Simulation summary

When the reaction Ga-O-H* + ZrCl4 → Ga-O-ZrCl3* + HCl (next cycle's ligand exchange; following O-H* + GaMe3 → O-GaMe2* + CH4 and then O-GaMe2* + H2O → O-GaMe(OH)* + CH4 and then O-GaMe(OH)* + H2O → O-Ga(OH)2* + CH4; the grafted Ga is bonded to one O and one OH of the surface) on (101)-oriented alpha-cristobalite SiO₂ with a silanol number of 4.9 OH/nm2 (all single silanols) (1.63 nm² cell) is calculated with r2SCAN+rVV10 (remark: not checked against measurements; the starting surface has a lower form), the E(pre-reaction complex) − E(surface) − E(gas-phase reactant) is -1.76 eV, the ΔE_rxn (separated reactants → separated products) is -0.43 eV, the E(separated products) − E(separated reactants) at the best site found is -0.64 eV, the net energy change for adsorption plus surface reaction, starting from separated reactants and excluding product desorption is -0.77 eV and the energy of desorption of the volatile reaction product is 0.34 eV.

We ran HSE06-D3(BJ)//r2SCAN+rVV10 on the etch step (*N)2(*NH)SiCl + HF(g) → (*N)(*NH)SiClF + *NH (HF breaking the Si-N back bond (to *N)) on β-Si3N4(0001) with 6.0 NH2 and 6.0 NH per nm² (1.50 nm² cell) (remark: not checked against measurements) and found that its E_ads = E(surface + reactant) − E(surface) − E(reactant) is -0.76 eV, its ΔE_rxn from isolated reactants to product is 0.29 eV and its energy change on forming the product from the separated reactants at the most favourable site identified is 0.01 eV.

We ran RPBE//r2SCAN+rVV10 on the etch step (*Si)3SiCl + NH3(g) → (*Si)3Si(NH2) + HCl(g) (NH3 replacing Cl) on Si(111) with a monolayer of Cl (one on each outermost Si atom) (1.15 nm² cell) (remark: not checked against measurements) and found that its E_ads = E(surface + reactant) − E(surface) − E(reactant) is 0.04 eV, its ΔE (separated reactants → separated products) is 0.38 eV, its energy of reaction from infinitely separated reactants to surface-bound products prior to desorption is 0.38 eV and its E_des of the gaseous product is -0.01 eV.

We ran r2SCAN+rVV10 on the reaction NH3 → NH2* + H* (dissociative adsorption) on bare Ge(100) surface with buckled (asymmetric) dimers ordered p(2×2) (1.28 nm² cell) (remark: not checked against measurements) and found that its adsorption energy before reaction, E(adsorbed) − E(separated) is -1.22 eV, its energy of reaction, from isolated reactants to product is -0.84 eV and its best-site reaction energy, separated reactants to product (best of the sites found) is -1.07 eV.

We ran HSE06-D3(BJ)//r2SCAN+rVV10 on the ligand transfer F* + TiCl4 → Cl* + TiFCl3, which hands Cl to a top Al atom (originally bonded to 2 O and 2 F; already with 2 Cl in place of as many F) on fluorinated α-Al2O3(0001), with 10.2 F per nm² (1.37 nm² cell) (remark: not checked against measurements; the starting surface has a lower form) and found that its E_ads of the reactant prior to reaction (more negative = stronger binding) is -0.92 eV.